Within DFT-r2SCAN, a Ga atom (bonded to 4 O; 3.83 Å from the defect) at an O vacancy holding one H (charge +1; as H on metal; the missing O was bonded to 1 Ga and 3 Zn; nearest metals Zn at 1.9 Å, Zn at 1.9 Å, Ga at 2.0 Å, Zn at 2.4 Å and Zn at 3.7 Å) in amorphous Ga-Zn oxide (Ga:Zn = 1:1) (remark: not checked against measurements; a learned potential made the glass; without the cell's charged background, about 0.2 eV higher per unit of positive charge; with the core hole its sign may differ) is found to have a Ga 1s BE shift (initial state only) vs. mean Ga BE of the defect-free film of -0.06 eV and an initial-state Ga 1s core-level binding energy shift relative to the same atom in the defect-free structure of 0.22 eV.

H adatom on Al/Co-terminated CoAl(110) with 5.5 AlCl per nm² preadsorbed (simulation cell of 0.91 nm² in the surface plane) was studied in rev-vdW-DF2, where its net Bader charge of the adsorbate equals -0.41 e, its adsorption-induced work function change equals -0.06 eV and its highest harmonic vibrational frequency of the adsorbate equals 1145 1/cm.